Computed values

formula, space group, system, functional, remark, result
bixbyite In2O3, Ia-3, "substitutional Ag impurity at the In site (Ag_In), on the In site with 6 O neighbours at a mean 2.19 Å, net spin 1 μB at charge +1 and 0 μB at charge 0, in a metastable form at charge +1", HSE06, such energies were too low in their lab check, vertical emission energy if radiative (electron capture at charge +1) 1.09 eV; vertical photoionization energy (electron release from charge 0) 2.53 eV
reaction of adsorbed HfBr4 with adsorbed SiH3 to adsorbed HfBr3 and adsorbed SiH3Br on Si-terminated HfSi(210) (axes b < c < a), -, -, rev-vdW-DF2, "close to its periodic image, so may depend on the cell's size", Hf-Br distance in the transition state (breaking bond) 5.23 Å; Br-Si distance in the transition state (forming bond) 2.42 Å; magnitude of the transition state's imaginary frequency (rigid slab) 51 cm-1; net Bader charge on the adsorbate in the transition state -0.68 e; zero-point correction to the forward barrier 0.00 eV
polar Pca2₁ phase of Hf0.5Zr0.5O2 with 6.25 cat.% Ag and compensating vacancies on 4.69% of O sites, -, "stress-free, one quasi-random Hf15Zr15Ag2O61 cell", GGA-PBEsol, not checked against measurements, lattice constant a 5.223 Å; lattice constant b 5.042 Å; lattice constant c 5.093 Å
wurtzite GaN, -, "substitutional Sn impurity at the Ga site adjacent to a vacancy on the N sublattice (Sn_Ga–V_N), charge +1, spin 1/2, about C1 symmetry, nucleus: Ga with 3 N at 1.92 to 1.94 Å, 3.4 Å from the atom with the most spin", DD-PBE0 on HSE06 geometries, the isotropic part lacks core polarization, isotropic ⁶⁹Ga hyperfine coupling a 428 MHz; axial ⁶⁹Ga hyperfine coupling b (A∥ = a + 2b) 29.0 MHz
c-Si, -, "In at a substitutional site adjacent to a Co interstitial defect (In_Si–Co_i), charge 0, spin 1, about C3v symmetry, nucleus: In with 4 Si at 2.47 to 2.59 Å and 1 Co at 2.57 Å, part of the defect, 2.57 Å from the atom with the most spin", DD-PBE0 on HSE06 geometries, -, net spin on the atom (in its Voronoi cell) 0.071 electrons
bare MgO(100), -, "C atom (bonded to 3 H and N; one of 8 alike) of intact adsorbed Sn(NMe2)4, coverage 0.71 per nm²", PBEsol ΔSCF on r²SCAN+rVV10 geometries, not checked against measurements, core-level C 1s binding-energy shift (relative to C bonded to 3 H and N in gaseous Sn(NMe2)4) -0.81 eV
amorphous Ga-Zn oxide (Ga:Zn = 1:5), -, "Zn atom (bonded to 4 O; 2.43 Å from the defect) at interstitial H (charge -1; as a hydroxyl; nearest metals Zn at 2.4 Å, Zn at 2.5 Å, Zn at 2.5 Å, Zn at 2.8 Å and Zn at 3.1 Å)", HSE06 on r²SCAN geometries, "such values missed their lab check; a learned potential made the glass; it may ionize in a larger cell; metals trap two of the electrons, and in HSE06 such forms are almost never as stable as charge +1", quadrupole coupling C_Q of ⁶⁷Zn -13.3 MHz
polar Pca2_1 ZrO2(001) slab between the (110) faces of two tungsten electrodes shorted together, -, "8 cation planes thick, bcc W strained to fit the film, abrupt single-domain model, polarization counted from cubic fluorite, with 1/2 O added for each outermost cation at its top interface, polarized toward the top interface", r²SCAN+rVV10, not checked against measurements, out-of-plane polarization in the film's middle as a share of the bulk's 93 %
cubic Al1 Rh1, Pm-3m, He trapped at a vacancy of Al, PBEsol on rescaled r²SCAN geometries, not checked against measurements, log10 of the vacancies per host atom needed to trap half of the He (100 °C) -50.1; log10 of the vacancies per host atom needed to trap half of the He (400 °C) -27.4; log10 of the vacancies per host atom needed to trap half of the He (800 °C) -16.9
anatase TiO2 with 1 In for Ti and 1 Cl for O in 16 formula units, -, "lowest arrangement found, stress-free, space group Pm, the ideal anatase cell's axes a ≤ b", PBEsol on r²SCAN+rVV10 geometries, not checked against measurements, mean Born effective charge of O along a -3.23 e; mean Born effective charge of O along b -2.97 e; mean Born effective charge of O along c -2.81 e; mean Born effective charge of Cl along a -0.46 e; mean Born effective charge of Cl along b -2.40 e; mean Born effective charge of Cl along c -0.79 e
amorphous In-Ga-Zn oxide (In:Ga:Zn = 1:2:1), -, "O atom (bonded to 2 In and 1 Ga; 3.48 Å from the defect) at interstitial H (charge -1; as H on metal; nearest metals Zn at 1.6 Å, Zn at 1.8 Å, Zn at 2.9 Å, In at 3.3 Å and Ga at 3.5 Å)", r²SCAN, "not checked against measurements; a learned potential made the glass; usually not the lowest form at this charge; includes a lasting rearrangement of the glass; without the cell's charged background, about 0.2 eV higher per unit of positive charge; with the core hole its sign may differ", initial-state O 1s binding-energy shift (relative to its element's mean in the defect-free film) -0.69 eV; initial-state O 1s binding-energy shift (relative to the same atom without the defect) 0.17 eV
interstitial H near the interface of SiO2 on the polar faces of 4H-SiC (model 3), -, "5.0 Å into the amorphous SiO2 from interface 1, the Si face, (0001), of 4H-SiC against SiO2, bonded to 1 O at charge +1, bonded to 1 Si at charge -1, Fermi level at the VBM of 4H-SiC, against H2 molecules", HISS, one site in one model; not checked against measurements, formation energy (charge +1) -0.65 eV; formation energy (charge 0) 2.28 eV; formation energy (charge -1) 4.18 eV